Computed values

r2SCAN-D4/SMD//B3LYP-D4 with 12 explicit outer waters gives the aqueous equilibrium [Co(NO3)2(H2O)3] + NO3⁻ ⇌ [Co(NO3)3(H2O)3]⁻ (ligand, in any protonation state: nitrate) (remark: the same calculation in ωB97M-V/SMD missed its lab check; the method's mean absolute error on like measurements is 2.9 log units) a decadic logarithm of the complexation constant at 25 °C of -0.2.
PBE0-D3(BJ)/SMD//B3LYP-D4 with no outer waters gives ligand substitution in water ([Au(C₃H₄N₂)(H₂O)]⁺ + C₃H₄N₂ ⇄ [Au(C₃H₄N₂)₂]⁺ + H₂O) (ligand, in any protonation state: pyrazole) (remark: the same calculation in ωB97M-V/SMD missed its lab check; the method's mean absolute error on like measurements is 10.0 log units) a decadic logarithm of the complexation constant at 25 °C of 10.0.
ωB97M-V/SMD//B3LYP-D4 with 12 explicit outer waters predicts that the aqueous-phase ligand substitution [Zn(H₂O)₆]²⁺ + C₇H₄O₃²⁻ → [Zn(C₇H₄O₃)(H₂O)₄] + 2 H₂O (ligand, in any protonation state: salicylate) (remark: this method missed its lab check; the method's mean absolute error on like measurements is 2.5 log units; a structure keeps a stray imaginary mode) has a decadic logarithm of the complexation constant at 25 °C of 8.8 and a standard Gibbs free energy of reaction at 25 °C of -50.0 kJ/mol.
r2SCAN-D4/SMD//B3LYP-D4 with 12 explicit outer waters gives the binding of C₂H₆O₇P₂²⁻ to [V(H₂O)₆]³⁺ in water to give [V(C₂H₆O₇P₂)(H₂O)₄]⁺ and 2 H₂O (ligand, in any protonation state: 1-hydroxyethane-1,1-diphosphonate) (remark: the same calculation in ωB97M-V/SMD missed its lab check; the method's mean absolute error on like measurements is 2.9 log units) a decadic logarithm of the complexation constant at 25 °C of 8.5.
PBE0-D3(BJ)/SMD//B3LYP-D4 with no outer waters gives the equilibrium [Sr(H₂O)₉]²⁺ + C₁₀H₁₂N₂O₈⁴⁻ ⇌ [Sr(C₁₀H₁₂N₂O₈)(H₂O)₃]²⁻ + 6 H₂O in aqueous solution (ligand, in any protonation state: ethylenediaminetetraacetate) (remark: the same calculation in ωB97M-V/SMD missed its lab check; the method's mean absolute error on like measurements is 10.0 log units) a decadic logarithm of the complexation constant at 25 °C of 25.8.
r2SCAN-D4/SMD//B3LYP-D4 with 12 explicit outer waters gives the reaction of [Co(H₃SiO₄)(H₂O)₅]²⁺ with H₃SiO₄⁻ in water to give [Co(H₃SiO₄)₂(H₂O)₄]⁺ and H₂O (ligand, in any protonation state: silicate) (remark: the same calculation in ωB97M-V/SMD missed its lab check; the method's mean absolute error on like measurements is 2.9 log units) a decadic logarithm of the complexation constant at 25 °C of 4.8.
PBE0-D3(BJ)/SMD//B3LYP-D4 with 12 explicit outer waters predicts that the aqueous equilibrium [Co(SO4)(H2O)5]⁺ + SO4²⁻ ⇌ [Co(SO4)2(H2O)4]⁻ + H2O (ligand, in any protonation state: sulfate) (remark: the same calculation in ωB97M-V/SMD missed its lab check; the method's mean absolute error on like measurements is 3.3 log units) has a decadic logarithm of the complexation constant at 25 °C of 5.5.